We ran DFT-r2SCAN on Co4ZnGa11 (space group #10) and found that its average interband contribution to Im(ε) in the 800–2500 nm range is 18. When Rh4Zn3Sn (space group #166) is calculated with DFT-r2SCAN, the average interband contribution to Im(ε) in the 800–2500 nm range is 17. When Sc4AuInC2 (space group #187) is calculated with DFT-r2SCAN, the average interband contribution to Im(ε) in the 800–2500 nm range is 21. We ran DFT-r2SCAN on PrPtSn (space group #62) and found that its average interband contribution to Im(ε) in the 800–2500 nm range is 26. When SrZn2Al5 (space group #71) is calculated with DFT-r2SCAN, the average interband contribution to Im(ε) in the 800–2500 nm range is 54. When BaRuSi (space group #129) is calculated with DFT-r2SCAN, the average interband contribution to Im(ε) in the 800–2500 nm range is 17. When PtAu5 (space group #65) is calculated with DFT-r2SCAN, the average interband contribution to Im(ε) in the 800–2500 nm range is 22. When Y2MnInC (space group #123) is calculated with DFT-r2SCAN, the average interband contribution to Im(ε) in the 800–2500 nm range is 18. When Ta2PdS5 (space group #12) is calculated with DFT-r2SCAN, the average interband contribution to Im(ε) in the 800–2500 nm range is 12. When Sr2Pd6Ge (space group #12) is calculated with DFT-r2SCAN, the average interband contribution to Im(ε) in the 800–2500 nm range is 39. We ran DFT-r2SCAN on ThZn4Ga3 (space group P4/mmm) and found that its average interband contribution to Im(ε) in the 800–2500 nm range is 36. We ran r²SCAN+rVV10 on CaYbAsCl (space group #160) and found that its average interband contribution to Im(ε) in the 800–2500 nm range is 4.6.